Computed values

According to r2SCAN, tetragonal intermetallic Mg2LiNi in P4/mmm (fixed Mg2PdNi cell) has a product of resistivity and electron mean free path in the ab plane of 9.050 10⁻¹⁶ Ω m² and a ρ0 × λ (∥ c) of 10.14 10⁻¹⁶ Ω m².
At the PBEsol level, tetragonal CaMgSi2Al in I-4m2 shows a product of resistivity and electron mean free path in the ab plane of 21.29 10⁻¹⁶ Ω m², a ρ0 × λ (∥ c) of 8.544 10⁻¹⁶ Ω m², a Voigt-Reuss-Hill Poisson ratio ν_VRH of 0.350, a polycrystalline longitudinal sound velocity of 6.130 km/s, a speed of sound (shear waves, polycrystal) of 2.946 km/s and a Debye temperature from elastic constants of 365.7 K.
According to PBEsol, rhombohedral Nb3C2 (niobium carbide) in R3m has a product of resistivity and electron mean free path in the ab plane of 11.14 10⁻¹⁶ Ω m², a ρ0 × λ (∥ c) of 15.65 10⁻¹⁶ Ω m², a Voigt-Reuss-Hill Poisson ratio ν_VRH of 0.313, a polycrystalline longitudinal sound velocity of 7.020 km/s, a speed of sound (shear waves, polycrystal) of 3.659 km/s and a Debye temperature from elastic constants of 521.5 K.
At the r2SCAN+rVV10 level, tetragonal intermetallic Mo2RhNi in P4/mmm shows a product of resistivity and electron mean free path in the ab plane of 8.249 10⁻¹⁶ Ω m² and a ρ0 × λ (∥ c) of 10.02 10⁻¹⁶ Ω m².